Simulation summary

Q: What does DFT (r2SCAN) give for Rh2Zn6Ga (No. 12)?
A: The absorptive part of the interband relative permittivity at 0.5 eV is 63, the absorptive part of the interband relative permittivity at 0.75 eV is 50, the absorptive part of the interband relative permittivity at 1 eV is 25, the absorptive part of the interband relative permittivity at 1.25 eV is 15, the absorptive part of the interband relative permittivity at 1.5 eV is 12 and the absorptive part of the interband relative permittivity at 2 eV is 16.

Task: estimate the r2SCAN+rVV10 result for As16Te3 (R-3m).
Answer: absorptive part of the interband relative permittivity at 3 eV 25 and absorptive part of the interband relative permittivity at 5 eV 6.9

Q: What does r2SCAN+rVV10 give for ThSb2 (P4/nmm)?
A: The absorptive part of the interband relative permittivity at 0.5 eV is 26, the absorptive part of the interband relative permittivity at 0.75 eV is 19, the absorptive part of the interband relative permittivity at 1 eV is 21, the absorptive part of the interband relative permittivity at 1.25 eV is 17, the absorptive part of the interband relative permittivity at 1.5 eV is 10 and the absorptive part of the interband relative permittivity at 2 eV is 12.

Q: What does DFT (r2SCAN) give for Nb14ZnSn (No. 123)?
A: The absorptive part of the interband relative permittivity at 3 eV is 19 and the absorptive part of the interband relative permittivity at 5 eV is 15.

Task: estimate the DFT (r2SCAN) result for Ti4CuGaN2 (No. 187).
Answer: absorptive part of the interband relative permittivity at 3 eV 13 and absorptive part of the interband relative permittivity at 5 eV 11

Q: What does DFT (r2SCAN) give for Co2NiInC (No. 123)?
A: The absorptive part of the interband relative permittivity at 0.5 eV is 13, the absorptive part of the interband relative permittivity at 0.75 eV is 14, the absorptive part of the interband relative permittivity at 1 eV is 27, the absorptive part of the interband relative permittivity at 1.25 eV is 29, the absorptive part of the interband relative permittivity at 1.5 eV is 26 and the absorptive part of the interband relative permittivity at 2 eV is 16.

Q: What does DFT (r2SCAN) give for SrCa2AuN (No. 123)?
A: The absorptive part of the interband relative permittivity at 0.5 eV is 60, the absorptive part of the interband relative permittivity at 0.75 eV is 16, the absorptive part of the interband relative permittivity at 1 eV is 6.9, the absorptive part of the interband relative permittivity at 1.25 eV is 3.9, the absorptive part of the interband relative permittivity at 1.5 eV is 3.3 and the absorptive part of the interband relative permittivity at 2 eV is 2.8.

Task: estimate the DFT (r2SCAN) result for Ag2Au7Al2 (No. 44).
Answer: absorptive part of the interband relative permittivity at 3 eV 6.6 and absorptive part of the interband relative permittivity at 5 eV 4.1

Q: What does DFT (r2SCAN) give for Zr5Ru6Zn (No. 71)?
A: The absorptive part of the interband relative permittivity at 3 eV is 24 and the absorptive part of the interband relative permittivity at 5 eV is 15.

Task: estimate the DFT (r2SCAN) result for YZn5 (No. 191).
Answer: absorptive part of the interband relative permittivity at 3 eV 19 and absorptive part of the interband relative permittivity at 5 eV 7.6

Q: What does DFT (r2SCAN) give for Li2Pt3Sb2 (No. 160)?
A: The absorptive part of the interband relative permittivity at 3 eV is 9.5 and the absorptive part of the interband relative permittivity at 5 eV is 5.8.

Q: What does DFT (r2SCAN) give for Ti2Nb6Pt (No. 12)?
A: The absorptive part of the interband relative permittivity at 3 eV is 17 and the absorptive part of the interband relative permittivity at 5 eV is 13.

Task: estimate the DFT (r2SCAN) result for Sc2Pd5Pt (No. 55).
Answer: absorptive part of the interband relative permittivity at 0.5 eV 19, absorptive part of the interband relative permittivity at 0.75 eV 18, absorptive part of the interband relative permittivity at 1 eV 8.3, absorptive part of the interband relative permittivity at 1.25 eV 6.1, absorptive part of the interband relative permittivity at 1.5 eV 13 and absorptive part of the interband relative permittivity at 2 eV 27

Q: What does r2SCAN+rVV10 give for BaSrPd (No. 156)?
A: The absorptive part of the interband relative permittivity at 0.5 eV is 49, the absorptive part of the interband relative permittivity at 0.75 eV is 30, the absorptive part of the interband relative permittivity at 1 eV is 22, the absorptive part of the interband relative permittivity at 1.25 eV is 16, the absorptive part of the interband relative permittivity at 1.5 eV is 15 and the absorptive part of the interband relative permittivity at 2 eV is 8.8.

Task: estimate the DFT (r2SCAN) result for MgZrPdAg (No. 216).
Answer: absorptive part of the interband relative permittivity at 0.5 eV 81, absorptive part of the interband relative permittivity at 0.75 eV 34, absorptive part of the interband relative permittivity at 1 eV 19, absorptive part of the interband relative permittivity at 1.25 eV 14, absorptive part of the interband relative permittivity at 1.5 eV 11 and absorptive part of the interband relative permittivity at 2 eV 12

Q: What does DFT (r2SCAN) give for LaRuGeF (No. 129)?
A: The absorptive part of the interband relative permittivity at 0.5 eV is 1.2, the absorptive part of the interband relative permittivity at 0.75 eV is 7.7, the absorptive part of the interband relative permittivity at 1 eV is 17, the absorptive part of the interband relative permittivity at 1.25 eV is 28, the absorptive part of the interband relative permittivity at 1.5 eV is 11 and the absorptive part of the interband relative permittivity at 2 eV is 14.

Q: What does DFT (r2SCAN) give for ordered Sr1.5Ca1.5Ag2 (No. 38)?
A: The absorptive part of the interband relative permittivity at 3 eV is 2.9 and the absorptive part of the interband relative permittivity at 5 eV is 2.2.

Q: What does DFT (r2SCAN) give for Y2Ni3P4 (No. 115)?
A: The absorptive part of the interband relative permittivity at 0.5 eV is 24, the absorptive part of the interband relative permittivity at 0.75 eV is 25, the absorptive part of the interband relative permittivity at 1 eV is 26, the absorptive part of the interband relative permittivity at 1.25 eV is 24, the absorptive part of the interband relative permittivity at 1.5 eV is 18 and the absorptive part of the interband relative permittivity at 2 eV is 14.

Task: estimate the DFT (r2SCAN) result for Rh4Ga3Si (I4/mmm).
Answer: absorptive part of the interband relative permittivity at 0.5 eV 26, absorptive part of the interband relative permittivity at 0.75 eV 14, absorptive part of the interband relative permittivity at 1 eV 17, absorptive part of the interband relative permittivity at 1.25 eV 18, absorptive part of the interband relative permittivity at 1.5 eV 15 and absorptive part of the interband relative permittivity at 2 eV 14

Task: estimate the DFT (r2SCAN) result for BaMg2In3 (No. 63).
Answer: absorptive part of the interband relative permittivity at 3 eV 11 and absorptive part of the interband relative permittivity at 5 eV 3.0

Task: estimate the DFT (r2SCAN) result for HfTa2Ru (Immm).
Answer: absorptive part of the interband relative permittivity at 0.5 eV 27, absorptive part of the interband relative permittivity at 0.75 eV 17, absorptive part of the interband relative permittivity at 1 eV 22, absorptive part of the interband relative permittivity at 1.25 eV 26, absorptive part of the interband relative permittivity at 1.5 eV 29 and absorptive part of the interband relative permittivity at 2 eV 33

Q: What does DFT (r2SCAN) give for MnFeCo2 (P4/mmm)?
A: The absorptive part of the interband relative permittivity at 3 eV is 22 and the absorptive part of the interband relative permittivity at 5 eV is 6.7.

Task: estimate the DFT (r2SCAN) result for NbPt8Al2 (C2/m).
Answer: absorptive part of the interband relative permittivity at 0.5 eV 87, absorptive part of the interband relative permittivity at 0.75 eV 47, absorptive part of the interband relative permittivity at 1 eV 35, absorptive part of the interband relative permittivity at 1.25 eV 31, absorptive part of the interband relative permittivity at 1.5 eV 29 and absorptive part of the interband relative permittivity at 2 eV 33

Q: What does DFT (r2SCAN) give for Sc8Ge3PTe4 (R-3m)?
A: The absorptive part of the interband relative permittivity at 0.5 eV is 0.96, the absorptive part of the interband relative permittivity at 0.75 eV is 2.9, the absorptive part of the interband relative permittivity at 1 eV is 8.7, the absorptive part of the interband relative permittivity at 1.25 eV is 13, the absorptive part of the interband relative permittivity at 1.5 eV is 16 and the absorptive part of the interband relative permittivity at 2 eV is 14.